- InGaZnO4 (amorphous, quench rate = 3 K/ps), In atom (neighbours O at 2.13, 2.16, 2.16, 2.17, 2.25 and 2.27 Å; nearest metal Zn at 3.00 Å; 2.47 Å from the defect) at interstitial H (charge +1; as a hydroxyl; nearest metals Zn at 2.3 Å, Ga at 2.4 Å, In at 2.5 Å, In at 2.8 Å and Zn at 3.0 Å): HSE06 on r2SCAN geometries (remark: such values missed their lab check, which had only other elements; a learned potential made the glass; includes a lasting rearrangement of the glass) C_Q(¹¹⁵In) -147 MHz, electric field gradient asymmetry parameter 0.51